{"formula": "In₃Ga₂P₂As₃", "sg": "Cm, No. 8", "xc": "r²SCAN-L", "calculated Eg [eV]": 0.46}
{"formula": "MgNiZn₁₁", "sg": "P1̄, No. 2", "xc": "AM05", "N(E) within ~0.4 eV of EF [states/eV per atom]": 0.308}
{"formula": "Au₂Sn₃", "sg": "P6₃/mmc, No. 194", "xc": "HSE", "N(E) within ~0.2 eV of EF [states/eV per atom]": 0.384}
{"formula": "YClBr₂", "sg": "C2/m, No. 12", "xc": "r²SCAN+D3(BJ)", "formation energy from the elements [eV per atom]": -2.47}
{"formula": "HfZr₃", "sg": "Pmm2, No. 25", "case": "neutral Zrᵢ, Zr-rich case, periodic cell with 32 atoms", "xc": "HSE", "remark": "doubtful: it includes the strain energy of another functional's geometry", "E_form [eV]": 3.53}
{"formula": "SrRhF₆(112̄0) surface", "sg": "R3̄m, No. 166", "case": "7.2 Å thick layer", "xc": "r²SCAN+D3(BJ)", "highest spin moment of any atom [μ_B]": 0.629}
{"formula": "MgInBr₃", "sg": "Pnma, No. 62", "case": "neutral In_Mg, 40-atom supercell", "xc": "r²SCAN", "total magnetic moment per cell [μ_B]": 1, "highest spin moment of any atom [μ_B]": 0.378}
{"formula": "HgZn₃Se₃Te", "sg": "P3m1, No. 156", "case": "Bi_Te, 1 in every 4 substituted", "xc": "DFT-LDA", "remark": "doubtful: the moment doesn't fit the electron count, so bands are partly filled on this k-mesh", "total magnetic moment per cell [μ_B]": 0.663, "highest spin moment of any atom [μ_B]": 0.223}
{"formula": "Al₈P₇As", "sg": "Amm2, No. 38", "case": "neutral V_P (site 2 of 5), 32-atom supercell, referenced to the pure elements", "xc": "GGA-PBEsol", "E_form [eV]": 4.10}
{"formula": "ScCu₂Ag₃", "sg": "Imm2, No. 44", "xc": "WC", "N(E) within ~0.4 eV of EF [states/eV per atom]": 0.544}
{"formula": "Sc₃Rh₂In₃", "sg": "P6̄2m, No. 189", "case": "Zn_In, 1 in every 9 substituted", "xc": "HSE", "remark": "doubtful: it includes the strain energy of another functional's geometry", "substitution energy [eV]": 0.38}
{"formula": "permingeatite (Cu₃SbSe₄)", "case": "Na_Sb, 1 in every 4 substituted", "xc": "r²SCAN", "N(E) within ~0.4 eV of EF [states/eV per atom]": 0.516}
{"formula": "Y₅PdAl₄", "sg": "P4/mmm, No. 123", "xc": "HISS", "N(E) within ~0.4 eV of EF [states/eV per atom]": 0.344}
{"formula": "Pt₃Te₈(0001) surface", "sg": "R3̄, No. 148", "case": "7.2 Å thick layer", "xc": "r²SCAN+SOC", "N(E) within ~0.2 eV of EF [states/eV per atom]": 0.399}
{"formula": "HfSbSe₄", "sg": "C2/m, No. 12", "case": "two-dimensional (2D) nanosheet, 2 ML", "xc": "optB88-vdW", "electron work function [eV]": 6.12}
{"formula": "InGa₄As₂Sb₃", "sg": "Cm, No. 8", "case": "neutral V_Sb (next to 4 Ga), 30-atom supercell, referenced to the pure elements", "xc": "PET-OMAD-S (machine-learned potential)", "E_form [eV]": 2.75}
{"formula": "Ga₃N₂P", "sg": "I4̄m2, No. 119", "case": "neutral V_P, 30-atom supercell, referenced to the pure elements", "xc": "r²SCAN", "E_form [eV]": 0.66}
{"formula": "YAuAgIn", "case": "(110)-cut slab, ~10 Å thick", "xc": "TASK", "electron work function [eV]": 3.39}
{"formula": "FeC6Sn2N6", "sg": "P-3", "case": "sheet, 1 layer", "xc": "TM", "remark": "doubtful: the result may have an error that comes from the set-up or the analysis", "CBM depth below vacuum [eV]": 2.14}
{"formula": "MgScAu4Al2", "sg": "R-3m", "case": "neutral Au vacancy (next to 4 Al, 6 Au, 3 Mg and 1 Sc), 32-atom cell, from the pure elements", "xc": "r²SCAN", "E_form [eV]": 0.80}
{"formula": "La₂CuZn₄Al₃", "sg": "P4̄m2, No. 115", "case": "neutral Al_La, 30-atom supercell, referenced to the pure elements", "xc": "GGA-PBEsol", "E_form [eV]": 3.21}
{"formula": "Mg₃CdZn₄S₈", "sg": "P3m1, No. 156", "case": "neutral V_Mg (site 2 of 3), 64-atom supercell, referenced to the pure elements", "xc": "GGA-PBEsol", "remark": "doubtful: the cell isn't fully relaxed", "E_form [eV]": 5.80}
{"formula": "Cd3Zn2Te5", "sg": "I-4m2", "case": "(100) surface, 8.9 Å film", "xc": "rev-vdW-DF2", "VBM depth below vacuum [eV]": 5.26}
{"formula": "Co₃Ni(111) surface", "sg": "Pm3̄m, No. 221", "case": "6.0 Å thick layer", "xc": "HSE", "remark": "doubtful: it includes the strain energy of another functional's geometry", "surface energy per unit area [J m⁻²]": 1.71}
{"formula": "Zr3RuFe2", "sg": "P4/mmm", "xc": "PET-OMat-S (machine-learned potential)", "frequency of the lowest Γ-point optical mode (negative values denote imaginary frequencies) [cm^-1]": 74.58}
{"formula": "VInSbF₆", "sg": "P3, No. 143", "xc": "r²SCAN+rVV10", "unit cell dimension a [angstrom]": 5.842, "lattice parameter c [angstrom]": 4.901}
{"formula": "SrCu3", "sg": "P63/mmc", "xc": "GGA-PBEsol", "formation energy from the elements [eV per atom]": -0.04}
{"formula": "Y2Sc4P2As3Sb", "sg": "Cm", "xc": "PET-OMat-S (machine-learned potential)", "VRH shear modulus G [GPa]": 46.36, "Hill-averaged Young's modulus [GPa]": 116.0, "maximum zone-centre vibrational frequency of the computational cell [cm^-1]": 291.2, "mixing energy relative to Sc₆P₂As₃Sb and Y₆P₂As₃Sb in the C2/m structure [meV/atom]": 25.03, "ν_VRH": 0.251, "longitudinal sound speed in the polycrystalline material [km/s]": 5.411}
{"formula": "CsCl-type iron monosilicide", "case": "Ga_Fe, 1 in every 16 substituted", "xc": "EV93", "N(E) within ~0.4 eV of EF [states/eV per atom]": 0.665}
{"formula": "Hf₄RuRh", "sg": "P4/mmm, No. 123", "xc": "MACE-MPA-0 (machine-learned potential)", "V/N [Å^3/atom]": 18.7}
{"formula": "TiMn₇In", "sg": "Imm2, No. 44", "xc": "BEEF-vdW", "remark": "doubtful", "N(E) within ~0.4 eV of EF [states/eV per atom]": 1.008, "spin polarization ratio near the Fermi energy [%]": 9.10, "highest spin moment of any atom [μ_B]": 2.896}
{"formula": "In₂B₂As₃Sb(010) surface", "sg": "Cm, No. 8", "case": "7.4 Å thick layer", "xc": "HSEsol", "remark": "doubtful: this k-mesh is coarse for a metal", "VBM depth below vacuum [eV]": 4.96}